Within r²SCAN, KVSe2 (R-3m) is found to have an avg. Bader charge (K) of 0.78 e, an avg. Bader charge (V) of 1.46 e and an avg. Bader charge (Se) of -1.12 e.

Ca2Ir2In3Ga (Cm) was studied in r²SCAN, where its stiffness matrix element C46 equals 2.2 GPa.

Within r²SCAN, Pd8Bi4S (Pmm2) is found to have a Re εr at 633 nm wavelength of -6.2 and an absorptive part ε2 of the complex permittivity for 633 nm light of 21.

Within r²SCAN, Sr3Ag4In4 (Immm) is found to have a number of electrons in occupied 4d states per Ag atom of 9.8, an occupied Ag 4d band center relative to the Fermi level of -5.02 eV, a number of electrons in occupied 5s states per In atom of 1.5, an occupied In 5s band center relative to the Fermi level of -5.38 eV, a number of electrons in occupied 5p states per In atom of 2.6 and an occupied In 5p band center relative to the Fermi level of -2.02 eV.

Within r²SCAN, LaPd3Rh4O12 (Im-3) is found to have a DOS at the Fermi level of 0.50 per eV per atom.

CdInO(AsO4) (C2/c) was studied in r²SCAN, where its electron effective mass along b equals 0.27 m_0, its electron m* at 4° relative to the a–b plane normal equals 0.30 m_0 and its electron effective mass at 4° from the a axis equals 0.33 m_0.

Within r²SCAN, SrCa2MgPd (P4/mmm) is found to have a number of electrons in occupied 4d states per Pd atom of 9.7 and an occupied Pd 4d band center relative to the Fermi level of -3.20 eV.

FeN (F-43m) was studied in r2SCAN shifted to the HSE06 gap, where its linear absorption coefficient (direct transitions, 589 nm) equals 0.00 per μm and its limiting efficiency of a 0.5-micrometre-thick solar cell based on the direct absorption spectrum equals 7.3 %.

MgPSeS2 (C2/m) was studied in r2SCAN+rVV10, where its stiffness matrix element C46 equals -1.1 GPa.

Heusler Fe2VAl was studied in r²SCAN, where its energy separation between the two highest valence bands equals 0.00 eV.

Within r²SCAN, CdP4 (P21/c) is found to have a stiffness matrix element C46 of -1.9 GPa.

Tl4OsO5 (I4) was studied in HSE06, where its theoretical Eg^dir equals 1.44 eV, its theoretical electronic band gap Eg with SOC included equals 1.33 eV and its theoretical smallest direct gap including spin–orbit coupling (SOC) equals 1.43 eV.

CuSbF6 (P-31c) was studied in r²SCAN, where its nearest-neighbour bond length d(Sb–F) equals 1.94 angstrom and its nearest-neighbour bond length d(Cu–F) equals 2.13 angstrom.

Within r²SCAN, Sr2AuSi (P21/m) (remark: metallic, and in good metals electrons carry most of the heat) is found to have a bulk-to-shear modulus ratio of 1.98, a longitudinal sound velocity of 3.51 km s⁻¹, a vt of 1.93 km s⁻¹, an average sound speed v_avg of 2.15 km s⁻¹, a Debye temp. of 208 K and a minimum lattice thermal conductivity of 0.43 W/m-K.

Within r2SCAN+rVV10, Ba2Mn2Bi2O (P63/mmc) is found to have an energy offset ΔE to the next same-spin valence band of 0.00 eV.

Ag3BiO3 (I41) was studied in r²SCAN, where its stiffness matrix element C11 equals 81.4 GPa, its stiffness matrix element C12 equals 52.0 GPa, its stiffness matrix element C13 equals 53.3 GPa, its stiffness matrix element C33 equals 90.6 GPa, its stiffness matrix element C44 equals 21.3 GPa and its stiffness matrix element C66 equals 19.6 GPa.